{"compound": "reaction HI* → H* + I* on N-terminated ε-TaN(10-11)", "method": "RPBE//rev-vdW-DF2", "activation barrier from the adsorbed reactant [eV]": 0.26, "energy of the transition state relative to the gas-phase reactant [eV]": -0.25}
{"compound": "the reaction Ta(N(CH3)2)4* → Ta(N(CH3)2)3* + N(CH3)2* on Al-terminated Al3Ta(110)", "method": "RPBE//rev-vdW-DF2", "remark": "the barrier may be too low, as DFT didn't follow the whole path", "activation barrier from the adsorbed reactant [eV]": 0.51}
{"compound": "the reaction SiH2F2* → SiHF2* + H* on Mo/Si-terminated tetragonal MoSi2(110)", "method": "r2SCAN+rVV10//rev-vdW-DF2", "remark": "the same calculation in rev-vdW-DF2 missed its lab check; it probably has a faster way to split; the top lies below the separated reactants or products", "activation barrier from the adsorbed reactant [eV]": 0.07, "energy of the transition state relative to the gas-phase reactant [eV]": -1.37}
{"compound": "the reaction cyclo[CH(SiCl2)CHCHCHCH]* → (Cp)* + SiCl2* on Si-terminated MnP-type RhSi(011) (axes b < a < c)", "method": "r2SCAN+rVV10//rev-vdW-DF2", "remark": "the same calculation in rev-vdW-DF2 missed its lab check", "activation barrier from the adsorbed reactant [eV]": 1.11}
{"compound": "surface reaction SiH2Br2_ads → SiH2Br_ads + Br_ads on single-crystal Mo(110)", "method": "RPBE//rev-vdW-DF2", "remark": "it probably has a faster way to split; further bonds break past the saddle", "activation barrier from the adsorbed reactant [eV]": 0.19, "energy of the transition state relative to the gas-phase reactant [eV]": -1.46}
{"compound": "decomposition of adsorbed SiClN(C(CH3)(NCH3))(CH3) to adsorbed SiN(C(CH3)(NCH3))(CH3) and adsorbed Cl over the Co/Si-terminated (100) surface of CoSi", "method": "r2SCAN+rVV10//rev-vdW-DF2", "remark": "the same calculation in rev-vdW-DF2 missed its lab check; the slab's lower magnetic state isn't used", "activation barrier from the adsorbed reactant [eV]": 0.31}
{"compound": "the reaction SiH3Cl* → SiH2Cl* + H* on Ni/Si-terminated NiSi(010) (axes b < a < c)", "method": "optB88-vdW//rev-vdW-DF2", "remark": "the same calculation in rev-vdW-DF2 missed its lab check", "activation barrier from the adsorbed reactant [eV]": 0.12, "energy of the transition state relative to the gas-phase reactant [eV]": -0.73}
{"compound": "reaction Ru(C6H6)(chd)* → Ru(cyclo[CH2CHCHCHCHCH])(C6H6)* + H* on Ru(0001) precovered with 7.5 H per nm²", "system": "1.59 nm² cell, chd: 1,3-cyclohexadiene", "method": "RPBE//rev-vdW-DF2", "remark": "the reactant is unbound in this method, so this means little", "activation barrier from the adsorbed reactant [eV]": 0.86}
{"compound": "dissociation of adsorbed CH2OH into adsorbed CH2 and OH on the Si-terminated CoSi2(111) surface", "method": "rev-vdW-DF2", "remark": "this method missed its lab check", "activation barrier from the adsorbed reactant [eV]": 0.31}
{"compound": "the reaction Mo(NH2)(CO)2* → Mo(NH2)(CO)* + CO* on Mo/N-terminated β-Mo2N(001)", "method": "rev-vdW-DF2", "remark": "this method missed its lab check; the surface itself rearranges", "activation barrier from the adsorbed reactant [eV]": 0.99}
{"compound": "dissociation of adsorbed CCCCC into adsorbed CCC and C2 on the Si-terminated NbSi2(10-12) surface", "method": "optB88-vdW//rev-vdW-DF2", "remark": "the same calculation in rev-vdW-DF2 missed its lab check; the surface itself rearranges", "activation barrier from the adsorbed reactant [eV]": 0.96}
{"compound": "decomposition CH3CH2CH2* → CH3CHCH2* + H* over Al-terminated γ-TiAl(110)", "method": "optB88-vdW//rev-vdW-DF2", "remark": "the same calculation in rev-vdW-DF2 missed its lab check", "activation barrier from the adsorbed reactant [eV]": 0.95}
{"compound": "CCHCHCC(C)O* → CHCHCC(C)O* + C* on Ir(211)", "method": "RPBE//rev-vdW-DF2", "activation barrier from the adsorbed reactant [eV]": 1.28}
{"compound": "decomposition CH3N(CH2)CH3* → CH3N(CH)CH3* + H* over Ni-terminated δ-Ni2Si(100), indexed with b < a < c", "method": "optB88-vdW//rev-vdW-DF2", "remark": "the same calculation in rev-vdW-DF2 missed its lab check", "activation barrier from the adsorbed reactant [eV]": 0.90}
{"compound": "Rh(C2H5)Cl2(a) → RhCl2(a) + C2H5(a), RhAl(110), Al/Rh termination", "method": "RPBE//rev-vdW-DF2", "activation barrier from the adsorbed reactant [eV]": 1.19}
{"compound": "the reaction Si3H8* → SiH3SiHSiH3* + H* on Si-terminated C54-TiSi2(111) precovered with 8.8 Si per nm²", "system": "1.36 nm² cell", "method": "optB88-vdW//rev-vdW-DF2", "remark": "the same calculation in rev-vdW-DF2 missed its lab check on clean surfaces' barriers", "activation barrier from the adsorbed reactant [eV]": 0.88, "reverse activation barrier from the separately adsorbed products [eV]": 1.50, "energy of the transition state relative to the gas-phase reactant [eV]": 0.25}